Simulation summary

## Sr$_2$Co(SeO$_3$)$_3$ (No. 2)
r2SCAN+U results
C24: 7.7 GPa
C25: -1.2 GPa
C26: 2.6 GPa
C34: 2.8 GPa
C35: 2.9 GPa
C36: -3.8 GPa

## Sr$_3$Pd$_2$P$_3$ (No. 63)
r²SCAN results
C44: 43.4 GPa
C55: 44.6 GPa
C66: 31.1 GPa

## AuAsOS (P21)
r²SCAN results
C44: 4.8 GPa
C55: 7.9 GPa
C66: 8.5 GPa
C15: 2.7 GPa
C25: 3.8 GPa
C35: 9.9 GPa

## LaPd$_2$P$_2$ (No. 129)
r²SCAN results
C11: 193 GPa
C12: 95.1 GPa
C13: 99.4 GPa
C33: 208 GPa
C44: 62.5 GPa
C66: 40.2 GPa